Computed values

Within rev-vdW-DF2, tetragonal CuGe2Zn3O6 (space group P4mm) (on the lattice of CuGe2Sn3O6) is found to have a mean distance to the nearest neighbour of 2.004 Å and a mean distance from the Zn site to its 4 nearest neighbours of 1.959 Å.